tellurantimony (diantimony tritelluride) / DFT-LDA / softest optical mode frequency at q = 0 (negative if unstable): 52.58 cm^-1